Task: estimate the r2SCAN-D4/SMD//B3LYP-D4 result for the formation of TiCl(OH)2(OOH) and Ti(OH)3(NH2) from HCl and Ti(OH)2(OOH)(NHTi(OH)3) in an aqueous medium (undissociated molecules at 1 mol/L in pure water, no explicit solvent) (remark: checked against only a few measurements).
Answer: free energy of reaction ΔG_r (T = 25 °C) -80.9 kJ mol⁻¹

Task: estimate the DLPNO-CCSD(T)/CBS//B3LYP-D4 plus ωB97M-V/SMD solvation result for the conversion of Si(OCH3)(OSiH3)3 and H2O to Si(OH)(OCH3)(OSiH3)2 and SiH3(OH) in an aqueous medium (undissociated molecules at 1 mol/L in pure water, no explicit solvent) (remark: checked against only a few measurements).
Answer: free energy of reaction ΔG_r (T = 25 °C) 7.6 kJ mol⁻¹